Computed values

Q: What does r2SCAN+rVV10 give for monoclinic C10H11BrO2 (P21, no. 4)?
A: The ΔEf is -0.16 eV atom⁻¹.

Task: estimate the DFT-r2SCAN result for tetragonal Ir4ZrY3 (P4/mmm, no. 123).
Answer: ΔEf -0.88 eV atom⁻¹

Q: What does r2SCAN+rVV10 give for orthorhombic MgAgCsS2 (Cmme, no. 67)?
A: The ΔEf is -1.20 eV atom⁻¹.

Q: What does r2SCAN+rVV10 give for Rb2TbDyS4 (P2/m)?
A: The ΔEf is -2.18 eV atom⁻¹.

Q: What does r2SCAN+rVV10 give for cubic Sn3SrCl8 (Pm-3m, no. 221)?
A: The ΔEf is -1.59 eV atom⁻¹.

Q: What does r2SCAN+U give for Np2CmO6 (C2)?
A: The ΔEf is -3.53 eV atom⁻¹.

Q: What does r2SCAN+U give for cubic TiFeLaSrO6 (F-43m, no. 216)?
A: The ΔEf is -3.11 eV atom⁻¹.

Task: estimate the DFT-r2SCAN result for triclinic SnRhF6 (P-1, no. 2).
Answer: ΔEf -2.19 eV atom⁻¹

Q: What does DFT-r2SCAN give for orthorhombic Mo2ErKO8 (Pbcn, no. 60)?
A: The ΔEf is -2.65 eV atom⁻¹.

Q: What does DFT-r2SCAN give for orthorhombic InZn5Ag7 (Imm2, no. 44)?
A: The ΔEf is -0.01 eV atom⁻¹.

Q: What does r2SCAN+rVV10 give for monoclinic TiNi2S3 (P21/m, no. 11)?
A: The ΔEf is -0.87 eV atom⁻¹.

Q: What does DFT-r2SCAN give for tetragonal PdIr5La8 (I-4, no. 82)?
A: The ΔEf is -0.78 eV atom⁻¹.

Q: What does r2SCAN+U give for trigonal UNaRbCl6 (P-31c, no. 163)?
A: The ΔEf is -2.17 eV atom⁻¹.

As measured, Ni2B (tetragonal, I4/mcm) has a formation enthalpy of -63.8 kJ/mol (298 K).
Q: What does DFT-r2SCAN give for Ni2B (C2/m)?
A: The ΔEf is -0.27 eV atom⁻¹.

Task: estimate the r2SCAN+rVV10 result for Cs3InS3 (C2/m).
Answer: ΔEf -1.32 eV atom⁻¹

Q: What does r2SCAN+U give for triclinic MnCo2Li5O8 (P1, no. 1)?
A: The ΔEf is -1.87 eV atom⁻¹.